formula & space group & expt. & theory & computed E$_g$ [eV] \\
\hline
BaN$_4$OTh$_3$ & R3m, No. 160 & - & HSE06 & 1.95 \\
La$_2$Sn$_2$Te & I4/mmm & - & r2SCAN & 0.00 \\
AgAlTi2O6 & C2/m & - & r2SCAN & 1.92 \\
Li2RuNbO6 & R-3 & - & HSE06 & 2.55 \\
CrRu$_3$Si$_3$ & Pnma & - & r2SCAN & 0.00 \\
Ca3N2 & Ia-3 & band gap = 1.55 eV (α, anti-bixbyite) & r²SCANh & 2.11 \\
BaSn$_2$O$_5$ & C2/c & - & r2SCAN & 2.19 \\
TiMn & Pm-3m & - & r2SCAN & 0.00 \\